Os(Ti) in rutile TiO2 (charge -1, spin 1/2, about C2h symmetry, nucleus: O with 3 Ti at 1.92 to 2.03 Å, 4.09 Å from the atom with the most spin, mean of 4 alike) was studied in r2SCAN on HSE06 geometries (remark: in a test radical the isotropic part was over 25% off the all-electron value), where its isotropic ¹⁷O hyperfine coupling a equals -0.42 MHz and its axial ¹⁷O hyperfine coupling b (A∥ = a + 2b) equals -0.28 MHz.
Within HSE, the (F(O)–Y(Hf)) defect complex in HfO2 in Pca21 (charge +1, spin 1/2, on the O site with 3 Hf at a mean 2.10 Å, about C1 symmetry, nucleus: O with 2 Hf at 2.12 to 2.17 Å, 1 Y at 2.36 Å and 1 O at 2.39 Å, with the most spin) (remark: the electron may be partly the host's own) is found to have an isotropic ¹⁷O hyperfine coupling a of -50.2 MHz, an axial ¹⁷O hyperfine coupling b (A∥ = a + 2b) of -105 MHz, a quadrupole coupling eQVzz/h of ¹⁷O of -11.5 MHz, a field-gradient asymmetry η of 0.13, a net spin on the atom (in its Voronoi cell) of 0.678 electrons and a net s spin on the atom (in its PAW sphere) of 0.011 electrons.